First-principles data

Task: estimate the SCAN+rVV10 result for Fe substituting for Zr in ZrV2O7 (space group Pa-3) (1 in 4) (remark: doubtful: it includes the strain energy of another functional's geometry).
Answer: substitution energy 8.52 eV

Q: What does sX-LDA give for substitutional palladium on the iridium site in Cu3Au-type Ir$_3$Ti (1 in 24)?
A: The density of states within about 0.4 eV of the Fermi level is 0.521 states/eV per atom.

Q: What does AM05 give for ordered Zr$_{0.5}$Ti$_{0.5}$FeH (space group C2/m) (remark: doubtful: it includes the strain energy of another functional's geometry)?
A: The formation energy is -0.31 eV/atom.

Q: What does r²SCAN give for substitutional nickel on the copper site in Cu$_2$O$_4$ScY (space group P$\bar{3}$m1) (1 in 8) (remark: doubtful: it includes the strain energy of another functional's geometry)?
A: The substitution energy is 0.81 eV.

Task: estimate the GGA-PBEsol result for a neutral sulfur antisite on the tellurium site (site 1 of 3) in ordered InTe$_{0.375}$Se$_{0.5}$S$_{0.125}$ (space group Pm) (32-atom cell, from the pure elements) (remark: doubtful: it includes the strain energy of another functional's geometry).
Answer: formation energy -0.48 eV

Measurements on Sn (phase not stated) find a work function of 4.42 eV (polycrystal, less well substantiated, contact potential difference).
Task: estimate the GGA-PBEsol result for the hexagonal close-packed Sn (11$\bar{2}$0) surface (11.8 Å film).
Answer: work function 4.12 eV

Task: estimate the HSE result for the (110) surface of HfTiNbSn (space group P4mm) (4.9 Å film).
Answer: work function 4.58 eV

Task: estimate the PET-OMat-S (machine-learned potential) result for MoW$_8$ (space group I4/mmm).
Answer: volume 16.1 Å³/atom